AlSb [Pbam]; r2SCAN+rVV10; ΔEf -0.19 eV per atom [measured: AlSb (F-43m): formation enthalpy -50.2 kJ/mol]
(PH4)Cl·3HF [P1]; r2SCAN+rVV10; ΔEf -0.98 eV per atom
NF3 [Fd-3]; r2SCAN+rVV10; ΔEf -0.55 eV per atom
Hf2TiIr3BiSb2 [I-4m2]; r²SCAN; ΔEf -0.88 eV per atom
Na7CN2 [R-3m]; r²SCAN; ΔEf -0.25 eV per atom
Ru7IrO16 [Immm]; r²SCAN; ΔEf -1.17 eV per atom
AcZrNbO6 [P-31c]; PBE0; ΔEf -3.36 eV per atom
NaInS2 [R-3m]; r²SCAN; ΔEf -1.11 eV per atom